Calculated properties

compound	symmetry	system	functional	remark	⁴⁷Ti Fermi contact term a$_{iso}$ [MHz]	axial component of the ⁴⁷Ti hyperfine tensor, (A∥ − a$_{iso}$)/2 [MHz]
tetragonal SrTiO3	I4/mcm	Pt on Ti's site, charge +1, spin 1/2, about C1 symmetry, nucleus: Ti with 6 O at 1.84 to 2.07 Å, 3.98 Å from the atom with the most spin	HSE06 hybrid DFT	hardly checked against measurements for such a metal; some of the distortion may be the host's own	0.66	0.03